- AlN (wurtzite), La content 8.33% of cation sites, (0001) film, +1% biaxial strain, Al44La4N48 SQS cell, homogeneous polarization switching via the h-BN-like structure: DFT-PBEsol (remark: the same calculation in r2SCAN+rVV10 missed its lab check; real films switch at far lower fields) ideal coercive field from the steepest point of the switching energy profile, forward 29.2 MV/cm, backward-switching intrinsic E_c, from the steepest gradient of the energy–polarization path 28.8 MV/cm
- polar o-ZrO2 co-doped on the cation sublattice with Sc (12.5%) and Nb (12.5%), 0 GPa, one Zr24Sc4Nb4O64 quasirandom supercell, spatially uniform +P to −P switching, cross-plane oxygen motion through Pbcm: DFT (LDA) (remark: the same calculation in r2SCAN+rVV10 missed its lab check; real films switch at far lower fields) ideal coercive field from the steepest point of the switching energy profile, forward 15.3 MV/cm, backward-switching intrinsic E_c, from the steepest gradient of the energy–polarization path 14.5 MV/cm